Computed values

r²SCAN predicts that the Mg-Ga-Sn compound MgGaSn₂ (Cmmm, No. 65) has an energy width ΔE of the hyperbolic window of 0.00 eV and a mean ε2 over 800–2500 nm (interband only, no Drude term) of 64.
r²SCAN predicts that Au2In (Cmc21) has an energy width ΔE of the hyperbolic window of 0.00 eV and a mean ε2 over 800–2500 nm (interband only, no Drude term) of 51.
r²SCAN gives the Sc-Rh-Al compound Sc₂Rh₃Al (P4/mmm, No. 123) an energy width ΔE of the hyperbolic window of 0.00 eV and a mean ε2 over 800–2500 nm (interband only, no Drude term) of 44.
r²SCAN gives Sr3Cu2Zn4 (P-6m2) an energy width ΔE of the hyperbolic window of 0.00 eV and a mean ε2 over 800–2500 nm (interband only, no Drude term) of 22.
r²SCAN+rVV10 predicts that AgSb₂SnTe₄ (P2/m, No. 10) has an energy width ΔE of the hyperbolic window of 0.00 eV and a mean ε2 over 800–2500 nm (interband only, no Drude term) of 46.
r²SCAN predicts that CS₄Sc₈Se₃ (R3̄m, No. 166) has an energy width ΔE of the hyperbolic window of 0.00 eV and a mean ε2 over 800–2500 nm (interband only, no Drude term) of 19.
r²SCAN predicts that La4AuZn3 (P4/mmm) has an energy width ΔE of the hyperbolic window of 0.00 eV and a mean ε2 over 800–2500 nm (interband only, no Drude term) of 35.
r²SCAN gives the Sr-Zn-Al compound Sr₂ZnAl₂ (Immm, No. 71) an energy width ΔE of the hyperbolic window of 0.00 eV and a mean ε2 over 800–2500 nm (interband only, no Drude term) of 26.
r²SCAN gives the Y-Pd-Zn compound Y₃Pd₃Zn₈ (Immm, No. 71) an energy width ΔE of the hyperbolic window of 0.00 eV and a mean ε2 over 800–2500 nm (interband only, no Drude term) of 51.
r²SCAN predicts that the Zr-Rh compound Zr₄Rh (I4/m, No. 87) has an energy width ΔE of the hyperbolic window of 0.00 eV and a mean ε2 over 800–2500 nm (interband only, no Drude term) of 48.
r²SCAN predicts that ZrFe₂B₂ (zirconium iron boride) (I4/mmm, No. 139) has an energy width ΔE of the hyperbolic window of 0.00 eV and a mean ε2 over 800–2500 nm (interband only, no Drude term) of 42.
r²SCAN gives the Ba-Rh-Sn compound Ba₂Rh₃Sn (R3̄m, No. 166) an energy width ΔE of the hyperbolic window of 0.00 eV and a mean ε2 over 800–2500 nm (interband only, no Drude term) of 27.
r²SCAN predicts that Cu4AgZn5 (P4/mmm) has an energy width ΔE of the hyperbolic window of 0.00 eV and a mean ε2 over 800–2500 nm (interband only, no Drude term) of 10.
r²SCAN gives Ce2AgO2S2 (P-3m1) an energy width ΔE of the hyperbolic window of 0.00 eV and a mean ε2 over 800–2500 nm (interband only, no Drude term) of 0.52.
r²SCAN gives the Nb-W-Ir compound Nb₆WIr (Amm2, No. 38) an energy width ΔE of the hyperbolic window of 0.00 eV and a mean ε2 over 800–2500 nm (interband only, no Drude term) of 68.
r²SCAN gives the Mg-Zn-Al compound MgZnAl₃ (P2₁/m, No. 11) an energy width ΔE of the hyperbolic window of 0.00 eV and a mean ε2 over 800–2500 nm (interband only, no Drude term) of 98.